{"formula": "clean Cu(111) surface", "case": "surface Cu atom (bonded to 9 Cu, and to O of the adsorbate; 0.1 Å above the adsorbate-free surface's top heavy atom) beside intact adsorbed PO(OMe)3, areal coverage of 1.14 per square nanometer", "xc": "r²SCAN ΔSCF on r²SCAN+rVV10 geometries", "remark": "its lab check passed, but had no case like this", "Cu 2p3/2 binding energy (referenced to the Fermi level, calibrated to one measured line) [eV]": 932.41, "copper 2p3/2 core-electron binding energy shift (ΔCEBE) from the same level in the substrate [eV]": -0.39, "Cu 2p3/2 CLS in the initial-state approximation, relative to the substrate peak [eV]": -0.39, "Cu 2p3/2 core-level shift from the substrate line (final-state part only) [eV]": 0.00}